Relaxed structures from a DFT study of the Ga vacancy at the As core of the Frank partial of vacancy type in GaAs (F-43m)

They can include metastable forms and reference structures, such as a clean host or a free molecule. Learned potentials proposed many of the starting structures, and made any amorphous part.

The defect in the dipole's cell (As308Ga307, charge -3), relaxed in r2SCAN:
615
Lattice="21.3215 -21.2769 -1.8854 20.0624 21.2769 1.9412 0 0 16.0337" pbc="T T T"
Ga 10.361 -3.382 -0.088
Ga 26.299 -11.05 0.04
As 26.297 -8.587 0.037
Ga 28.542 -7.613 0.014
As 33.078 -7.485 0.044
Ga 14.814 -7.339 0.046
Ga 7.9 -6.567 0.023
As 28.515 -5.204 0.025
As 14.826 -4.92 0.038
Ga 24.009 -4.545 0.043
As 7.995 -4.098 -0.003
Ga 30.561 -3.881 0.038
Ga 3.36 -2.959 0.012
As 24.105 -2.11 0.04
Ga 29.545 -1.699 0.033
Ga 26.364 -1.222 0.023
As 3.5 -0.475 0.02
As 37.708 -0.361 0.04
As 19.104 -18.347 0.082
Ga 21.495 -17.586 0.082
As 21.585 -15.122 0.066
Ga 23.947 -14.346 0.057
Ga 16.946 -14.097 0.068
As 23.975 -11.88 0.05
As 17.002 -11.634 0.061
Ga 19.349 -10.946 0.059
Ga 12.431 -10.371 0.065
As 19.382 -8.499 0.056
As 12.449 -7.922 0.071
Ga 21.703 -7.755 0.052
Ga 35.272 -6.282 0.057
As 21.711 -5.311 0.051
Ga 17.168 -4.309 0.058
As 35.281 -3.747 0.051
Ga 37.638 -2.86 0.051
As 17.21 -1.896 0.078
Ga 19.519 -1.183 0.063
Ga 14.855 2.063 0.282
As 12.538 1.64 1.236
As 13.635 -1.572 1.873
As 11.89 3.933 1.904
As 9.576 9.929 1.919
Ga 11.687 11.287 1.943
As 21.045 17.557 1.947
As 27.486 -11.794 2.047
Ga 29.706 -10.627 2.018
As 29.764 -8.159 2.031
Ga 25.158 -7.77 2.043
As 8.978 -7.532 2.032
Ga 11.327 -6.886 2.034
Ga 31.896 -6.796 2.043
As 25.157 -5.317 2.043
As 11.356 -4.411 2.015
Ga 27.414 -4.385 2.029
As 31.893 -4.279 2.042
Ga 13.765 -3.947 2.049
As 4.523 -3.826 2.011
Ga 6.923 -3.138 1.996
Ga 34.055 -2.942 2.046
As 27.733 -1.952 2.03
Ga 22.988 -1.251 2.045
As 7.193 -0.631 1.977
As 34.065 -0.307 2.035
Ga 4.838 0.311 1.996
Ga 38.953 0.449 2.041
Ga 31.875 0.997 2.025
As 22.989 1.178 2.04
Ga 25.292 1.956 2.029
As 4.975 2.812 1.987
As 32.155 3.482 2.015
Ga 7.391 3.613 1.978
Ga 34.54 4.038 2.016
As 25.302 4.365 2.02
As 18.538 4.514 2.041
Ga 27.644 4.938 2.015
Ga 14.008 5.184 2.02
Ga 20.818 5.299 2.024
As 7.372 6.17 1.962
As 34.649 6.524 2.004
Ga 9.585 7.417 1.998
As 27.723 7.371 1.999
As 14.001 7.595 1.975
As 20.842 7.742 1.992
Ga 30.101 7.884 1.999
Ga 16.257 8.529 1.972
Ga 23.154 8.49 1.993
As 30.126 10.339 1.987
As 23.195 10.935 1.977
As 16.283 10.986 1.958
Ga 25.537 11.635 1.979
Ga 18.587 11.842 1.965
As 25.591 14.084 1.964
As 18.628 14.304 1.953
Ga 20.97 15.096 1.958
As 22.682 -18.411 2.089
Ga 17.937 -17.492 2.084
As 25.119 -15.153 2.066
As 18.062 -15.013 2.071
Ga 20.426 -14.28 2.07
Ga 27.47 -14.305 2.053
As 20.483 -11.817 2.061
As 13.547 -11.323 2.056
Ga 22.822 -11.049 2.056
Ga 15.901 -10.702 2.06
As 22.847 -8.59 2.052
As 15.924 -8.257 2.053
Ga 18.27 -7.613 2.059
As 18.293 -5.182 2.057
Ga 20.603 -4.454 2.055
As 20.686 -2.018 2.051
Ga 16.007 -1.116 2.096
As 16.265 1.284 2.106
Ga 18.51 2.081 2.061
As 12.791 1.452 3.69
As 10.852 6.634 3.905
As 15.143 14.225 3.949
As 17.501 17.588 3.943
Ga 19.872 18.392 3.946
As 19.969 20.87 3.934
Ga 26.287 -11.044 4.05
Ga 12.44 -10.363 4.042
As 12.453 -7.913 4.016
Ga 28.524 -7.584 4.035
Ga 7.867 -6.615 4.035
As 28.504 -5.183 4.041
Ga 24.017 -4.547 4.049
As 7.916 -4.15 4.031
Ga 30.559 -3.878 4.044
As 35.28 -3.74 4.05
Ga 3.367 -2.955 4.007
As 24.109 -2.112 4.05
Ga 29.544 -1.697 4.016
Ga 26.37 -1.227 4.044
As 3.507 -0.472 3.977
As 37.707 -0.358 4.043
Ga 1.17 0.391 3.98
As 30.534 0.503 4.034
Ga 35.359 0.516 4.029
As 26.4 1.154 4.043
Ga 21.863 2.015 4.048
As 8.57 2.656 4.005
As 35.615 3.049 4.024
Ga 3.76 3.644 3.976
As 28.736 4.124 4.038
As 15.15 4.497 4.049
As 21.918 4.452 4.034
Ga 31.122 4.491 4.031
Ga 24.22 5.199 4.039
Ga 17.405 5.336 4.036
As 31.209 6.949 4.008
Ga 33.573 7.496 4.009
As 24.272 7.63 3.997
As 17.421 7.771 3.987
Ga 12.743 8.181 3.968
Ga 26.61 8.294 3.98
Ga 19.716 8.579 3.993
As 12.879 10.65 3.952
As 26.649 10.728 3.976
As 19.744 11.03 3.974
Ga 29.023 11.287 3.985
Ga 15.102 11.734 3.962
Ga 22.07 11.799 3.976
As 22.125 14.256 3.963
Ga 24.481 14.982 3.966
Ga 17.457 15.115 3.954
As 19.105 -18.347 4.092
Ga 21.496 -17.588 4.094
As 21.58 -15.124 4.078
Ga 23.941 -14.348 4.072
Ga 16.944 -14.103 4.071
As 23.968 -11.881 4.062
As 17.003 -11.64 4.061
Ga 19.35 -10.95 4.064
As 26.29 -8.581 4.051
As 19.385 -8.502 4.059
Ga 21.707 -7.757 4.057
As 33.073 -7.464 4.055
Ga 14.82 -7.345 4.06
Ga 35.272 -6.272 4.06
As 21.718 -5.313 4.055
As 14.847 -4.917 4.051
Ga 17.196 -4.323 4.073
Ga 10.293 -3.622 4.126
Ga 37.637 -2.856 4.057
As 17.262 -1.91 4.055
Ga 19.564 -1.175 4.055
Ga 12.835 -0.914 4.08
Ga 8.304 0.124 4.099
As 19.574 1.257 4.088
Ga 15.102 2.096 4.063
Ga 11.033 3.301 4.143
As 10.413 -1.218 4.777
Ga 28.613 1.833 4.795
Ga 9.573 7.462 5.772
As 7.368 6.189 5.925
As 9.558 9.969 5.901
Ga 11.676 11.315 5.938
Ga 29.694 -10.619 6.009
As 29.762 -8.15 6.038
As 8.979 -7.562 6.041
As 11.425 -4.655 6.049
As 4.482 -3.842 6.022
Ga 6.858 -3.153 6.03
As 27.754 -1.946 6.046
As 6.95 -0.622 6.033
As 34.125 -0.335 6.043
Ga 4.687 0.343 6.002
Ga 38.96 0.449 6.048
Ga 31.934 0.878 6.034
Ga 25.226 1.915 6.039
As 4.964 2.828 5.981
As 32.151 3.419 6.023
Ga 7.399 3.633 5.989
Ga 34.525 4.028 6.026
As 25.345 4.346 6.024
Ga 27.671 5.072 6.019
Ga 20.8 5.288 6.035
As 34.647 6.516 6.015
As 13.993 7.526 5.958
As 27.71 7.47 6.004
As 20.85 7.732 5.994
Ga 30.106 7.903 6.005
Ga 16.24 8.503 5.989
Ga 23.16 8.484 5.998
As 30.135 10.354 5.992
As 23.188 10.926 5.983
As 16.281 10.97 5.969
Ga 25.532 11.597 5.986
Ga 18.585 11.837 5.975
As 25.568 14.048 5.975
As 18.628 14.302 5.961
Ga 20.971 15.096 5.963
As 21.05 17.558 5.95
As 22.691 -18.409 6.102
Ga 17.933 -17.491 6.091
As 25.133 -15.149 6.077
As 18.057 -15.012 6.079
Ga 20.42 -14.279 6.078
Ga 27.495 -14.311 6.052
As 20.48 -11.817 6.07
As 27.484 -11.797 6.055
As 13.538 -11.305 6.061
Ga 22.817 -11.046 6.065
Ga 15.902 -10.723 6.064
As 22.846 -8.587 6.062
As 15.93 -8.284 6.053
Ga 25.155 -7.763 6.055
Ga 18.275 -7.631 6.067
Ga 11.368 -7.075 6.055
Ga 31.891 -6.778 6.053
As 25.158 -5.311 6.055
As 18.305 -5.201 6.069
Ga 20.613 -4.465 6.063
Ga 27.415 -4.376 6.05
As 31.888 -4.263 6.055
Ga 13.778 -4.044 6.084
Ga 34.07 -2.954 6.055
As 20.678 -2.031 6.065
As 13.889 -1.619 6.148
Ga 22.982 -1.263 6.057
Ga 16.228 -1.061 6.085
As 22.952 1.166 6.051
Ga 18.419 2.095 6.09
As 18.505 4.526 6.058
Ga 13.903 5.081 6.053
As 16.109 1.345 6.156
As 12.073 3.491 6.331
As 10.4 -1.19 7.307
Ga 28.614 1.837 7.27
Ga 8.349 0.211 7.926
As 10.657 6.93 7.861
As 12.87 10.658 7.946
As 17.505 17.595 7.95
As 19.991 20.876 7.94
Ga 7.873 -6.628 8.041
As 7.926 -4.163 8.02
Ga 10.299 -3.615 7.958
Ga 3.36 -2.955 8.027
Ga 26.373 -1.222 8.043
As 3.499 -0.47 8.027
Ga 1.164 0.394 8.015
As 30.533 0.506 8.034
As 26.404 1.159 8.037
As 8.599 2.836 8.014
As 35.612 3.047 8.031
Ga 3.776 3.648 7.987
As 28.736 4.133 8.006
As 21.924 4.447 8.033
Ga 31.124 4.491 8.011
Ga 24.223 5.194 8.01
As 31.209 6.95 8.008
Ga 33.57 7.508 8.013
As 24.267 7.625 8.008
As 17.447 7.768 7.986
Ga 12.818 8.188 7.952
Ga 26.605 8.282 8.026
Ga 19.735 8.576 7.993
As 26.639 10.714 8.002
As 19.748 11.027 7.98
Ga 29.012 11.264 7.996
Ga 15.103 11.744 7.963
Ga 22.071 11.794 7.985
As 15.141 14.236 7.955
As 22.115 14.249 7.972
Ga 24.467 14.967 7.973
Ga 17.46 15.121 7.961
Ga 19.881 18.398 7.952
As 19.099 -18.346 8.097
Ga 21.489 -17.584 8.097
As 21.578 -15.121 8.083
Ga 23.938 -14.342 8.075
Ga 16.946 -14.101 8.084
As 23.966 -11.877 8.07
As 17.004 -11.64 8.074
Ga 19.352 -10.953 8.076
Ga 26.285 -11.039 8.057
Ga 12.432 -10.392 8.081
As 26.29 -8.579 8.06
As 19.388 -8.506 8.072
As 12.452 -7.944 8.088
Ga 21.709 -7.759 8.068
Ga 28.53 -7.593 8.052
As 33.071 -7.458 8.061
Ga 14.828 -7.405 8.063
Ga 35.274 -6.271 8.073
As 21.722 -5.314 8.068
As 28.507 -5.189 8.057
As 14.867 -4.986 8.064
Ga 24.019 -4.547 8.062
Ga 17.206 -4.341 8.077
Ga 30.558 -3.877 8.064
As 35.28 -3.74 8.067
Ga 37.638 -2.856 8.067
As 24.115 -2.111 8.06
As 17.272 -1.926 8.105
Ga 29.544 -1.694 8.054
Ga 19.576 -1.186 8.086
Ga 12.732 -0.632 8.086
As 37.706 -0.358 8.055
Ga 35.358 0.514 8.055
As 19.59 1.246 8.065
Ga 21.875 2.011 8.062
Ga 10.739 4.432 8.127
As 15.118 4.501 8.095
Ga 17.387 5.333 8.073
Ga 14.987 2.093 8.233
As 12.628 1.701 8.829
Ga 9.472 7.577 9.848
As 9.526 10.04 9.926
Ga 11.685 11.325 9.943
As 4.508 -3.835 10.029
Ga 6.904 -3.163 10.025
As 7.163 -0.651 9.994
Ga 4.814 0.313 10.008
Ga 31.874 0.998 10.043
As 4.969 2.816 10.008
As 32.154 3.482 10.032
Ga 7.39 3.598 10.013
Ga 34.539 4.037 10.033
As 25.303 4.363 10.034
Ga 27.646 4.934 10.031
Ga 20.824 5.295 10.038
As 7.356 6.184 9.962
As 34.649 6.524 10.02
As 27.721 7.367 10.016
As 14.087 7.644 9.952
As 20.843 7.737 10.01
Ga 30.099 7.876 10.016
Ga 23.154 8.48 10.011
Ga 16.33 8.568 9.983
As 30.124 10.329 10.003
As 23.186 10.924 9.994
As 16.305 11.015 9.971
Ga 25.526 11.612 9.996
Ga 18.608 11.857 9.981
As 25.567 14.057 9.981
As 18.636 14.316 9.969
Ga 20.977 15.102 9.974
As 21.047 17.562 9.963
As 22.67 -18.412 10.104
Ga 17.935 -17.492 10.102
As 25.114 -15.152 10.08
As 18.06 -15.013 10.09
Ga 20.425 -14.281 10.091
Ga 27.461 -14.295 10.057
As 20.481 -11.818 10.083
As 27.473 -11.789 10.066
As 13.547 -11.329 10.078
Ga 22.818 -11.049 10.077
Ga 15.905 -10.722 10.08
Ga 29.688 -10.623 10.064
As 22.846 -8.591 10.074
As 15.933 -8.282 10.079
As 29.76 -8.156 10.068
Ga 25.155 -7.768 10.068
As 8.964 -7.558 10.054
Ga 18.277 -7.629 10.078
Ga 11.319 -6.948 10.064
Ga 31.895 -6.793 10.071
As 25.157 -5.316 10.068
As 18.31 -5.197 10.082
As 11.334 -4.476 10.066
Ga 20.617 -4.461 10.075
Ga 27.412 -4.381 10.064
As 31.891 -4.278 10.067
Ga 13.751 -4.126 10.062
Ga 34.055 -2.942 10.066
As 20.7 -2.025 10.084
As 27.733 -1.949 10.061
As 13.724 -1.738 10.068
Ga 23 -1.253 10.069
Ga 16.094 -1.103 10.091
As 34.065 -0.306 10.053
Ga 38.949 0.45 10.055
As 22.993 1.175 10.071
As 16.265 1.293 10.122
Ga 25.295 1.955 10.053
Ga 18.523 2.076 10.085
As 18.543 4.509 10.052
Ga 13.998 5.244 10.12
As 11.57 4.745 10.519
As 12.755 1.434 11.321
As 10.844 6.86 11.717
Ga 12.89 8.254 11.939
As 19.963 20.872 11.945
Ga 3.358 -2.962 12.029
Ga 29.544 -1.699 12.036
As 3.488 -0.479 11.986
Ga 1.158 0.39 11.991
Ga 35.359 0.514 12.048
As 8.557 2.597 12.025
As 35.613 3.048 12.042
Ga 3.744 3.644 11.992
As 21.922 4.445 12.045
Ga 31.121 4.488 12.049
As 31.208 6.945 12.027
Ga 33.572 7.491 12.028
As 24.266 7.623 12.018
As 17.432 7.763 12.007
Ga 26.605 8.283 12
Ga 19.724 8.574 12.016
As 12.889 10.694 11.954
As 26.64 10.716 11.995
As 19.744 11.026 11.992
Ga 29.016 11.264 12.005
Ga 15.126 11.753 11.977
Ga 22.069 11.794 11.996
As 15.148 14.237 11.965
As 22.119 14.251 11.981
Ga 24.475 14.972 11.987
Ga 17.464 15.12 11.972
As 17.502 17.592 11.96
Ga 19.872 18.394 11.963
As 19.103 -18.348 12.11
Ga 21.493 -17.589 12.113
As 21.583 -15.125 12.097
Ga 23.945 -14.35 12.094
Ga 16.944 -14.105 12.093
As 23.968 -11.883 12.083
As 17.002 -11.643 12.087
Ga 19.349 -10.951 12.086
Ga 26.287 -11.048 12.077
Ga 12.436 -10.37 12.067
As 26.29 -8.585 12.074
As 19.384 -8.504 12.085
As 12.45 -7.921 12.053
Ga 21.705 -7.758 12.078
Ga 28.527 -7.594 12.074
As 33.077 -7.483 12.072
Ga 14.822 -7.37 12.082
Ga 7.862 -6.622 12.058
Ga 35.274 -6.279 12.081
As 21.716 -5.314 12.081
As 28.507 -5.191 12.071
As 14.85 -4.952 12.086
Ga 24.013 -4.547 12.072
Ga 17.189 -4.328 12.078
As 7.908 -4.159 12.052
Ga 30.559 -3.88 12.072
As 35.281 -3.745 12.067
Ga 37.637 -2.857 12.076
As 24.107 -2.113 12.077
As 17.241 -1.914 12.09
Ga 19.545 -1.18 12.074
Ga 26.366 -1.225 12.069
As 37.707 -0.358 12.061
Ga 8.261 0.083 12.114
As 30.535 0.502 12.053
As 26.4 1.155 12.066
As 19.547 1.252 12.125
Ga 21.844 2.009 12.074
Ga 15.021 2.078 12.053
As 28.735 4.122 12.056
As 15.174 4.478 12.074
Ga 24.222 5.192 12.054
Ga 17.427 5.325 12.052
Ga 10.28 -3.617 12.18
Ga 12.765 -0.853 12.171
Ga 11.058 3.031 12.174
As 10.349 -1.206 12.774
Ga 28.615 1.832 12.815
As 7.338 6.136 13.919
Ga 9.552 7.315 13.859
As 9.599 9.866 13.877
Ga 29.747 -10.717 14.034
As 29.788 -8.222 14.047
As 4.477 -3.849 14.04
As 6.911 -0.64 14.048
Ga 4.667 0.323 14.012
As 4.935 2.81 13.988
As 32.151 3.418 14.041
Ga 7.362 3.578 13.998
Ga 34.524 4.027 14.045
As 25.342 4.346 14.044
Ga 27.669 5.069 14.038
Ga 20.809 5.276 14.048
As 34.646 6.515 14.036
As 13.985 7.487 13.966
As 27.708 7.466 14.024
As 20.842 7.723 14.02
Ga 30.103 7.899 14.025
Ga 16.235 8.485 14.005
Ga 23.153 8.478 14.02
As 30.132 10.349 14.014
As 23.183 10.92 14.003
As 16.276 10.957 13.986
Ga 11.69 11.289 13.963
Ga 25.527 11.592 14.005
Ga 18.581 11.829 13.993
As 25.562 14.042 13.994
As 18.624 14.295 13.979
Ga 20.967 15.09 13.982
As 21.043 17.553 13.968
As 22.689 -18.413 14.119
Ga 17.934 -17.492 14.111
As 25.146 -15.156 14.093
As 18.059 -15.012 14.1
Ga 20.422 -14.28 14.098
Ga 27.517 -14.326 14.086
As 20.48 -11.817 14.091
As 27.499 -11.817 14.068
As 13.536 -11.303 14.085
Ga 22.817 -11.047 14.086
Ga 15.898 -10.715 14.089
As 22.844 -8.588 14.082
As 15.923 -8.276 14.087
Ga 25.153 -7.766 14.075
As 8.98 -7.552 14.062
Ga 18.266 -7.619 14.086
Ga 11.361 -7.033 14.081
Ga 31.896 -6.805 14.073
As 25.156 -5.313 14.075
As 18.287 -5.189 14.091
As 11.431 -4.619 14.087
Ga 20.596 -4.461 14.082
Ga 27.411 -4.374 14.07
As 31.896 -4.283 14.071
Ga 13.772 -3.922 14.054
Ga 6.851 -3.15 14.055
Ga 34.071 -2.961 14.074
As 20.656 -2.028 14.088
As 27.75 -1.945 14.066
Ga 22.963 -1.263 14.076
Ga 16.06 -1.111 14.083
As 34.125 -0.339 14.061
Ga 38.961 0.446 14.067
Ga 31.935 0.876 14.052
As 22.944 1.166 14.071
Ga 25.219 1.916 14.058
Ga 18.319 2.072 14.108
As 18.522 4.503 14.062
Ga 13.89 5.026 14.057
As 15.988 1.313 14.18
As 13.718 -1.534 14.302
As 12.134 3.341 14.289
As 10.638 -0.947 15.28
Ga 28.615 1.835 15.288
Ga 8.434 0.092 15.894
Ga 10.639 4.292 15.892
As 10.67 6.803 15.925
Ga 1.168 0.389 16.037
As 8.547 2.789 16
As 35.614 3.045 16.049
Ga 3.774 3.641 16.007
As 28.735 4.131 16.025
Ga 31.123 4.491 16.03
Ga 24.22 5.194 16.03
As 31.209 6.949 16.027
Ga 33.569 7.51 16.032
As 24.266 7.625 16.027
As 17.418 7.749 16.014
Ga 12.809 8.131 15.968
Ga 26.604 8.285 16.044
Ga 19.711 8.567 16.015
As 12.866 10.617 15.97
As 26.64 10.717 16.021
As 19.739 11.018 16
Ga 29.011 11.274 16.016
Ga 15.094 11.725 15.982
Ga 22.063 11.788 16.004
As 15.139 14.221 15.973
As 22.11 14.242 15.99
Ga 24.462 14.964 15.993
Ga 17.456 15.113 15.979
As 17.502 17.589 15.968
Ga 19.878 18.395 15.972
As 19.992 20.874 15.959
As 30.534 0.502 16.051
Ga 35.36 0.512 16.072
As 26.402 1.159 16.051
As 19.556 1.25 16.067
Ga 21.848 2.011 16.07
As 21.92 4.447 16.054
As 15.159 4.461 16.065
Ga 17.41 5.309 16.067
